DFT results

Cs2S2O3·H2O (C2/m) was studied in r2SCAN shifted to the HSE06 gap, where its refractive index in the long-wavelength limit equals 1.69, its high-frequency dielectric constant ε∞ equals 2.87, its real part of the complex refractive index at 589 nm equals 1.72, its long-wavelength Δn equals 0.081, its Δn(589 nm) equals 0.093 and its Abbe no. equals 43.

Al2FeMn (Pmmm) was studied in r2SCAN, where its bulk modulus B equals 116 GPa.

Within r2SCAN+rVV10, C5H8AgBrN2 (C2/m) is found to have an occupation n_1s per H atom of 0.6, a barycentre of the filled part of the H 1s band referenced to the valence band edge Ev of -6.41 eV, an occupation n_4p per Br atom of 5.6 and a barycentre of the filled part of the Br 4p band referenced to the valence band edge Ev of -1.96 eV.

Within r2SCAN, AlMnSc (Amm2) is found to have a minimum Mn–Mn interatomic distance of 2.56 angstrom, a shortest Mn–Al distance of 2.58 angstrom and a shortest Sc–Mn distance of 3.01 angstrom.

Within r2SCAN, Pd5HfP (P4/mmm) is found to have a bulk modulus B of 185 GPa.

PdSc6As2S3 (C2/m) was studied in r2SCAN, where its optical dielectric constant (real part, 633 nm) equals 2.3 and its Im(ε) at 633 nm equals 8.4.

CoNb2Si2 (Immm) was studied in r2SCAN, where its elastic modulus c11 equals 344 GPa, its elastic modulus c12 equals 154 GPa, its elastic modulus c13 equals 119 GPa, its elastic modulus c22 equals 381 GPa, its elastic modulus c23 equals 119 GPa and its elastic modulus c33 equals 428 GPa.

Within r2SCAN+rVV10 shifted to the HSE06 gap, C18H15CrNO3 (P-1) is found to have a n(589 nm) at 40° from the a axis of 1.81, an index of refraction at 589 nm for light polarized 36° from the c-axis of 1.87 and a principal refractive index at 589 nm (53° from b) of 2.01.